LDA on r2SCAN+rVV10 geometries gives a shorted capacitor of polar (Pca21) HfO2 (111) between Ru(0001) electrodes (6 cation planes thick, hcp Ru strained to fit the film, abrupt single-domain model, polarization counted from cubic fluorite, with 1/2 O added for each outermost cation at its top interface, at the top electrode) (remark: the same calculation in r2SCAN+rVV10 missed its lab check; includes any change in the interface's bonding) a switching-induced shift of the electron injection barrier (P away from minus toward the electrode) of -0.11 eV.

LDA on r2SCAN+rVV10 geometries predicts that a shorted capacitor of wurtzite Al0.67Sc0.33N (0001) between Ti-ended TiN(111) electrodes (8 cation planes thick, ordered alloy with zigzag chains of the rarer cation, rock-salt TiN strained to fit the film, abrupt single-domain model, with Nb in place of the metal of the electrode's first plane at its top interface, at the bottom electrode) (remark: the same calculation in r2SCAN+rVV10 missed its lab check; the electrode is strained by up to 5.6%; includes any change in the interface's bonding) has a switching-induced shift of the electron injection barrier (P away from minus toward the electrode) of -0.94 eV.

PBEsol on r2SCAN+rVV10 geometries predicts that WZ ZnO(0001) between (0001)-oriented titanium plates with no voltage across them (8 cation layers, hcp Ti electrodes strained to the film's in-plane lattice, single domain) (remark: the same calculation in r2SCAN+rVV10 missed its lab check; an electrode reconstructed; an interface reacted; carriers spilled into the film in r2SCAN+rVV10, so barriers and fields reflect a pinned band edge, not the interface; includes any change in the interface's bonding) has a switching-induced shift of the electron injection barrier (P away from minus toward the electrode) of -0.49 eV.

PBEsol with a finer k-mesh on r2SCAN+rVV10 geometries predicts that the TiN/o-Hf0.5Zr0.5O2/TiN stack in short circuit ((001)-oriented Pca2_1 film, N-terminated (111) electrodes) (8 cation planes thick, ordered alloy, rock-salt TiN strained to fit the film, abrupt single-domain model, polarization counted from cubic fluorite, with 1/2 O removed for each outermost cation at its top interface, at the top electrode) (remark: the same calculation in r2SCAN+rVV10 missed its lab check; an electrode reconstructed; includes any change in the interface's bonding) has a switching-induced shift of the electron injection barrier (P away from minus toward the electrode) of -0.25 eV.